Simulation summary

Compound  Space group  System  Method  Result
Al2Ga3InN6  Cm  point defect O_N (site 1 of 6), 1 in 12  GGA-PBE  a 17.02 angstrom; b-axis length 3.245 angstrom; unit cell dimension c 5.292 angstrom; average nearest-neighbor distance at the 4-coordinate dopant site 2.086 angstrom; relative variation of the volume per atom 1.315 %
TiMoC  I-4m2  -  GGA-PBE  a 4.267 angstrom; unit cell dimension c 8.578 angstrom; ρ 6.628 g cm⁻³; mean nearest-neighbour distance 2.047 angstrom; min. internuclear distance 2.002 angstrom